Simulation summary

With DFT (r2SCAN), we obtain for Zr2TiCo3Cu6 (space group Fmmm) (+1.6% biaxial strain in the (001) plane) an a-axis lattice constant of 5.096 Å, a b of 8.352 Å, a lattice constant c of 14.84 Å, a calculated density of 8.290 g/cc, an average distance from each atom to its closest neighbor of 2.433 Å and a shortest bond length from Ti to its first coordination sphere of 2.375 Å. Calculations on Ba2I6Sn (space group R-3m) with DFT-LDA (remark: doubtful: it includes the strain energy of another functional's geometry) yield a formation energy per atom of -1.78 eV per atom. With rev-vdW-DF2, we obtain for O4PtSn (space group Cmmm) ((100) in-plane biaxial strain of +1.5%) an energy relative to the unstrained structure of 7.939 meV/atom and an average in-plane stress (tensile positive) of 7.373 GPa. Calculations on ScAuS2 (space group R-3m) with hybrid DFT (HSE06) yield an average electron effective mass of 0.62 m_0. With SevenNet-0 (machine-learned potential), we obtain for Cu2HgPbSeTe3 (space group Cm) a Hill-averaged shear modulus G_H of 6.96 GPa, a VRH Young's modulus of 19.69 GPa, a Hill-averaged Poisson ratio of 0.415, a v_L (polycrystal) of 2.693 km s⁻¹, a transverse elastic wave velocity in the polycrystal of 1.026 km s⁻¹ and an elastic-constant Debye temperature T_D of 109.9 K. Calculations on Cr2GeMo (space group Ama2) (9 GPa) with DFT (PBEsol) yield a mean atomic volume of 12.3 Å³ per atom. With DFT (r2SCAN), we obtain for MoIrCo (space group P21/m) a formation energy per atom of -0.07 eV per atom. With SevenNet-l3i5 (machine-learned potential), we obtain for CuInNi2Sn4 (space group P-3m1) a mean atomic volume of 20.3 Å³ per atom.